First-principles data

We ran DD-RSH-CAM on a missing O atom in triclinic ZnGa<sub>3</sub>ON<sub>3</sub> [P1, no. 1] (site 1a at 0.48 0.48 0.7) (remark: further charges may be stable) and found that its (+2/+1) thermodynamic transition level above the valence band edge is 1.43 eV, its (+2/+1) thermodynamic transition level below the conduction band edge is 1.78 eV, its (+1/0) thermodynamic transition level above the valence band edge is 1.44 eV and its (+1/0) thermodynamic transition level below the conduction band edge is 1.76 eV.
When a missing H atom in cubic lithium hexahydridoplatinate(IV) [Fm-3m, no. 225] is calculated with DD-RSH-CAM, the (+1/0) thermodynamic transition level above the valence band edge is 3.26 eV, the (+1/0) thermodynamic transition level below the conduction band edge is 1.65 eV, the (0/-1) thermodynamic transition level above the valence band edge is 3.59 eV and the (0/-1) thermodynamic transition level below the conduction band edge is 1.32 eV.
When Si incorporated on the Al sublattice in monoclinic YAl<sub>7</sub>N<sub>8</sub> [Cm, no. 8] (site 4b at 0.25 0.26 0.51) is calculated with DD-RSH-CAM (remark: further charges may be stable), the (+1/0) thermodynamic transition level above the valence band edge is 5.18 eV and the (+1/0) thermodynamic transition level below the conduction band edge is 0.05 eV.
We ran DD-RSH-CAM on Al incorporated on the Mg sublattice in tetragonal AgMg<sub>2</sub>InTe<sub>4</sub> [I-42m, no. 121] (remark: further charges may be stable) and found that its (+1/-1) thermodynamic transition level above the valence band edge is 2.41 eV and its (+1/-1) thermodynamic transition level below the conduction band edge is 0.12 eV.
When a missing Sb atom in monoclinic RhSbP [P2<sub>1</sub>/c, no. 14] is calculated with r²SCAN with HSE06 band edges (remark: further charges may be stable), the (0/-1) thermodynamic transition level above the valence band edge is 0.54 eV and the (0/-1) thermodynamic transition level below the conduction band edge is 0.19 eV.
When a missing I atom in rhombohedral RhTe<sub>6</sub>I<sub>3</sub> [R-3c, no. 167] is calculated with DD-RSH-CAM, the (+1/0) thermodynamic transition level above the valence band edge is 1.03 eV, the (+1/0) thermodynamic transition level below the conduction band edge is 0.43 eV, the (0/-1) thermodynamic transition level above the valence band edge is 1.11 eV and the (0/-1) thermodynamic transition level below the conduction band edge is 0.36 eV.
We ran hybrid DFT (HSE06) on a defect pair of W incorporated on the Hf sublattice and Mg incorporated on the Hf sublattice in monoclinic ordered Hf<sub>0.5</sub>Zr<sub>0.5</sub>O<sub>2</sub> [Pc, no. 7] (an ordered alloy) (remark: some electrons of Mg_Hf–W_Hf(-5) may be the host's own; Mg_Hf–W_Hf(-5) may not be converged) and found that its (-3/-5) thermodynamic transition level above the valence band edge is 5.28 eV and its (-3/-5) thermodynamic transition level below the conduction band edge is 0.30 eV.
When F incorporated on the Te sublattice in orthorhombic Cu<sub>2</sub>CdSiTe<sub>2</sub>Se<sub>2</sub> [Fmm2, no. 42] is calculated with hybrid DFT (HSE06) (remark: further charges may be stable), the (+1/-1) thermodynamic transition level above the valence band edge is 1.16 eV and the (+1/-1) thermodynamic transition level below the conduction band edge is 0.02 eV.
When N incorporated on the S sublattice in orthorhombic AgTaS<sub>3</sub> [Cmcm, no. 63] (site 8f at 0 0.33 0.57) is calculated with r²SCAN with HSE06 band edges, the (+1/0) thermodynamic transition level above the valence band edge is 0.36 eV and the (+1/0) thermodynamic transition level below the conduction band edge is 0.03 eV.
When Cl incorporated on the F sublattice in hexagonal tungsten bronze-type aluminum trifluoride (site 16h at 0.18 0.11 0.53) is calculated with hybrid DFT (HSE06), the (+2/+1) thermodynamic transition level above the valence band edge is 1.41 eV, the (+2/+1) thermodynamic transition level below the conduction band edge is 8.85 eV, the (+1/0) thermodynamic transition level above the valence band edge is 2.28 eV and the (+1/0) thermodynamic transition level below the conduction band edge is 7.98 eV.
We ran DD-RSH-CAM on a missing O atom in orthorhombic caesium sulphate (site 4c at 0.44 0.25 0.59) (remark: further charges may be stable; From another starting structure this defect rearranged the whole cell, so a lower form exists, its energies are upper limits, and its levels may be wrong) and found that its (+2/+1) thermodynamic transition level above the valence band edge is 1.85 eV, its (+2/+1) thermodynamic transition level below the conduction band edge is 8.07 eV, its (+1/0) thermodynamic transition level above the valence band edge is 4.10 eV and its (+1/0) thermodynamic transition level below the conduction band edge is 5.82 eV.
When a missing O atom in monoclinic La<sub>3</sub>ONS<sub>2</sub> [C2/m, no. 12] is calculated with hybrid DFT (HSE06) (remark: further charges may be stable), the (+2/+1) thermodynamic transition level above the valence band edge is 2.01 eV and the (+2/+1) thermodynamic transition level below the conduction band edge is 0.92 eV.
We ran DD-RSH-CAM on Ga incorporated on the Ge sublattice in rhombohedral Al<sub>6</sub>Ge<sub>5</sub> [R-3c, no. 167] (site 18e at 0.35 0 0.25) and found that its (0/-1) thermodynamic transition level above the valence band edge is 0.00 eV and its (0/-1) thermodynamic transition level below the conduction band edge is 0.62 eV.
When a missing O atom in monoclinic LaBiO<sub>4</sub> [C2/c, no. 15] (site 8f at 0.16 0.29 0.66) is calculated with hybrid DFT (HSE06) (remark: further charges may be stable), the (+2/0) thermodynamic transition level above the valence band edge is 1.32 eV and the (+2/0) thermodynamic transition level below the conduction band edge is 1.13 eV.
When P vacancy in CuPt-ordered InGaP2 [R3m] (site 3a at 0 0 0.62) is calculated with hybrid DFT (HSE06), the (+1/0) thermodynamic transition level above the valence band edge is 0.95 eV, the (+1/0) thermodynamic transition level below the conduction band edge is 0.53 eV, the (0/-1) thermodynamic transition level above the valence band edge is 1.07 eV and the (0/-1) thermodynamic transition level below the conduction band edge is 0.41 eV.
When Zr incorporated on the Y sublattice in orthorhombic yttrium vanadate [Cmcm, no. 63] is calculated with hybrid DFT (HSE06) (remark: further charges may be stable), the (+1/0) thermodynamic transition level above the valence band edge is 3.79 eV and the (+1/0) thermodynamic transition level below the conduction band edge is 1.09 eV.
When interstitial In in delafossite copper indium oxide [R-3m, no. 166] is calculated with r²SCAN with HSE06 band edges (remark: further charges may be stable), the (+2/+1) thermodynamic transition level above the valence band edge is 0.47 eV and the (+2/+1) thermodynamic transition level below the conduction band edge is 1.22 eV.
When Al incorporated on the Zn sublattice in hexagonal La<sub>3</sub>ZnGaSe<sub>7</sub> [P6<sub>3</sub>, no. 173] is calculated with hybrid DFT (HSE06), the (+1/0) thermodynamic transition level above the valence band edge is 1.36 eV, the (+1/0) thermodynamic transition level below the conduction band edge is 1.09 eV, the (0/-1) thermodynamic transition level above the valence band edge is 1.75 eV and the (0/-1) thermodynamic transition level below the conduction band edge is 0.70 eV.
We ran hybrid DFT (HSE06) on Sn incorporated on the In sublattice in monoclinic indium antimonate [P2<sub>1</sub>/c, no. 14] and found that its (+1/0) thermodynamic transition level above the valence band edge is 2.71 eV and its (+1/0) thermodynamic transition level below the conduction band edge is 0.02 eV.
When F on Se's site in In2Se3 [Imm2] (site 2a at 0 0 0.28) is calculated with hybrid DFT (HSE06), the (+1/0) thermodynamic transition level above the valence band edge is 1.12 eV and the (+1/0) thermodynamic transition level below the conduction band edge is 0.01 eV.
We ran DD-RSH-CAM on a missing N atom in chalcopyrite beryllium silicon nitride (remark: further charges may be stable) and found that its (+3/+1) thermodynamic transition level above the valence band edge is 1.43 eV, its (+3/+1) thermodynamic transition level below the conduction band edge is 4.38 eV, its (+1/0) thermodynamic transition level above the valence band edge is 5.23 eV, its (+1/0) thermodynamic transition level below the conduction band edge is 0.57 eV, its (0/-1) thermodynamic transition level above the valence band edge is 5.61 eV and its (0/-1) thermodynamic transition level below the conduction band edge is 0.20 eV.
When interstitial Y in Y<sub>2</sub>ZnSe<sub>4</sub> spinel is calculated with r²SCAN+rVV10 with HSE06 band edges (remark: further charges may be stable), the (+3/+2) thermodynamic transition level above the valence band edge is 0.94 eV, the (+3/+2) thermodynamic transition level below the conduction band edge is 0.12 eV, the (+2/+1) thermodynamic transition level above the valence band edge is 1.00 eV, the (+2/+1) thermodynamic transition level below the conduction band edge is 0.06 eV, the (+1/0) thermodynamic transition level above the valence band edge is 1.04 eV and the (+1/0) thermodynamic transition level below the conduction band edge is 0.01 eV.
When Al incorporated on the Si sublattice in monoclinic ordered MgSiAs<sub>1.5</sub>P<sub>0.5</sub> [C2, no. 5] is calculated with hybrid DFT (HSE06), the (0/-1) thermodynamic transition level above the valence band edge is 0.04 eV and the (0/-1) thermodynamic transition level below the conduction band edge is 1.79 eV.
When Al incorporated on the Mg sublattice in orthorhombic SrMgGe [Pnma, no. 62] is calculated with hybrid DFT (HSE06) (remark: further charges may be stable), the (+1/0) thermodynamic transition level above the valence band edge is 0.39 eV and the (+1/0) thermodynamic transition level below the conduction band edge is 0.00 eV.